HSE run on Ag1 Al3 Ni1 in P3m1, neutral Ag on the Ni site, 45-site supercell, all Δμ = 0 relative to the elemental phases (remark: doubtful: it includes the strain energy of another functional's geometry) finished: formation enthalpy = 1.98 eV
GGA-PBEsol run on N3 Zr4 in I4/mmm, (100) surface plane, 4.5 Å thick layer finished: specific surface energy = 1.66 J m-2
r²SCAN run on Al3 Ga2 Mg3 Pd1 in P-62m, (10-10) surface plane, 17.8 Å thick layer finished: density of states within about 0.2 eV of the Fermi energy = 0.350 states/eV per atom
r²SCAN run on Cu3V2O8 in P21/c, P substituting for O (site 2 of 4), 1 in 16 (remark: not the ground state) finished: doped-site bond distance d_avg, averaged over the 3 nearest neighbours = 1.797 Å, volume change per atom = 4.051 %
GGA-PBEsol run on CuZn8 in I4/mmm, Ga substituting for Zn (next to 2 Cu and 10 Zn), 1 in 24 finished: ΔE_sub = 0.13 eV
r²SCAN run on Ge1 Mn1 Sc1 in P31m finished: lattice parameter a = 6.845 Å, unit cell dimension c = 3.884 Å
GGA-PBEsol run on Au1 Ca2 N1 Ni1 in P4/mmm, neutral Au on the Ni site, supercell of 30 atoms finished: density of states within about 0.4 eV of the Fermi energy = 0.481 states/eV per atom
GGA-PBEsol run on Ca4Zn2Al in R-3m, (0001) surface, 8.4 Å film finished: specific surface energy = 0.45 J m-2